compound; symmetry; system; functional; cell volume per atom [Å³ per atom]
rhombohedral Na2Li2OSe; R3m; -; SevenNet-0 (machine-learned potential); 17.2
NaCuH2S2; Pccm; -; r2SCAN meta-GGA; 16.3
tetragonal Mn2PtNi9; P4/mmm; -; DFT (PBE); 11.7
orthorhombic ordered In0.5Al0.5P0.5Sb0.5; Pmm2; under biaxial strain of +2% in the (001) plane; PET-OMat-S (machine-learned potential); 28.5
BaCaNI; Pmm2; -; PBEsol+D3(BJ); 31.5
tetragonal WGeSi; I4mm; under biaxial strain of -3% in the (001) plane; PET-OMat-S (machine-learned potential); 13.9
tetragonal CdSnO2; P4mm; -; DFT (PBE); 18.7
trigonal ordered Ge0.5Si0.5C; P3m1; -; GFN1-xTB (tight binding); 11.8